Compound & Space group & Case & Method & Average volume per atom [Å^3/atom] \\
\hline
HfWO5 & Pmma & under 10 GPa & PET-MAD-S 1.6 (machine-learned potential) & 12 \\